Simulation summary

We ran r²SCAN on ZnMgScLa (P4mm) and found that its site moments (La) is 0.17 μB and its site moments (Sc) is -0.03 μB.

When NpTl2RbCl6 (R3) is calculated with r2SCAN+rVV10, the site moments (Np) is 3.68 μB.

We ran r²SCAN on Fe3Al (R-3m) and found that its site moments (Fe) is 2.71 μB and its site moments (Al) is -0.11 μB. Experiment gives Fe3Al (Fm-3m) an ordered moment of 2.2 μB (for Fe, Fe_I site with eight Fe neighbours, ordered compound).

When ZnY (Pnma) is calculated with r²SCAN, the site moments (Y) is 0.14 μB.

When Ba2EuCmO6 (Fm-3m) is calculated with r²SCAN, the site moments (Eu) is 5.82 μB, the site moments (Cm) is 5.14 μB and the site moments (O) is -0.15 μB.

We ran r2SCAN+U on Sn2CeCsCl8 (P-1) and found that its site moments (Ce) is 0.99 μB.

When NiFe3Mo6N2 (P21) is calculated with r²SCAN, the site moments (Ni) is 0.29 μB.

We ran r²SCAN on CuKHF6 (P1) and found that its site moments (Cu) is 0.59 μB.

When PuHgFrSe3 (Cmcm) is calculated with r2SCAN+rVV10, the site moments (Pu) is 4.86 μB.

When Pu3Li4SbS8 (R-3m) is calculated with r²SCAN, the site moments (Pu) is 4.72 μB.

We ran r2SCAN+U+rVV10 on VYRbBr6 (P-31c) and found that its site moments (V) is 2.60 μB.

We ran r²SCAN on EuF3 (P-3m1) and found that its site moments (Eu) is 5.88 μB.

We ran r²SCAN on SnTi2Y (Cmcm) and found that its site moments (Y) is 0.13 μB.

When CaEuCN2Br2 (Cm) is calculated with r²SCAN, the site moments (Eu) is 6.78 μB.

When Fe2ZrSc (P4/mmm) is calculated with r²SCAN, the site moments (Sc) is -0.51 μB, the site moments (Zr) is -0.57 μB and the site moments (Fe) is 2.44 μB.

When CrI2·2H2O (C2/m) is calculated with r2SCAN+U+rVV10, the site moments (Cr) is 3.12 μB.